{"compound": "tetragonal CoLaSi", "space_group": "I41md", "method": "DFT-r2SCAN", "electronic DOS in a window of about ±0.2 eV centered on the Fermi energy [states/eV per atom]": 0.748}
{"compound": "HgBiAs", "space_group": "R3m", "method": "PET-OMat-S (machine-learned potential)", "remark": "doubtful: it relaxed to a cell whose proportions differ from the given one's by over 8%", "lowest optical phonon frequency at Γ (imaginary shown as negative) [cm⁻¹]": 24.22}
{"compound": "LaNi2Ga", "space_group": "R-3m", "method": "DFT-r2SCAN", "300 K lattice-scattering resistivity in the basal plane [uOhm cm]": 19.81, "phonon resistivity ρph parallel to c at T = 300 K [uOhm cm]": 47.61, "λe-ph": 0.529, "electronic MFP λe (T = 300 K) [nm]": 4.754}
{"compound": "monoclinic Lu3YO8", "space_group": "Cm", "method": "DFT-HSE06", "remark": "doubtful: it includes the strain energy of another functional's geometry", "formation energy referenced to the C2/m phases of YO2 and LuO2 [meV per atom]": 0.667}
{"compound": "YPd3Ga4", "space_group": "P4/mmm", "method": "DFT-PBEsol", "lowest optical phonon frequency at Γ (imaginary shown as negative) [cm⁻¹]": 63.48}
{"compound": "cubic InNbTi2", "space_group": "Fm-3m", "method": "DFT-HSE06", "calculated energy band gap [eV]": 0.0}
{"compound": "monoclinic NaK3H2O2Cl2", "space_group": "Pm", "method": "r2SCAN+D3(BJ)", "electron effective mass [mₑ]": 0.47}
{"compound": "monoclinic PdKCsO2", "space_group": "C2/m", "method": "TPSS", "electron effective mass [mₑ]": 1.85}